Simulation summary

GGA-PBEsol gives ordered CdS₀.₂₅Se₀.₅Te₀.₂₅ (Pmm2) (-2% [010] uniaxial strain) a longest Se–neighbour distance in the first coordination sphere of 2.642 Å and a strain averaged over the two transverse directions of 0.719 %. optB88-vdW gives Zr₃CN₂ (C2/m) (C2/m configuration, 56% heteroatomic pairs) a formation energy from the elements of -1.7 eV per atom. HSE gives a sheet of SnGeRhVTe6 a largest single-site spin moment (m_max) of 2.012 μ_B. LDA gives ordered Cs₀.₅K₀.₅F (P4/mmm) a formation energy from the elements of -2.8 eV per atom. GGA-PBEsol gives LuScTa2O8 (P2) (remark: doubtful) a directional harmonic mean hole mass ⟨1/mh*⟩⁻¹ of 2.901 mₑ. rev-vdW-DF2 gives Cd₃SO₆ (P2₁/m) (remark: doubtful: the gap is so narrow that the bands may be inverted) an electron effective mass m* of 0.26 mₑ. WC gives VTeF₂ (P4/mmm) (in the TaTeF₂ lattice) a magnetic moment per atom of 0.3 μB/atom. HSE06@PBE gives CaCd2Sb2 (P-3m1) (remark: doubtful: the step to a band edge, which was taken from another method's bands, may not hold here) a computed lowest direct bandgap of 0.612 eV.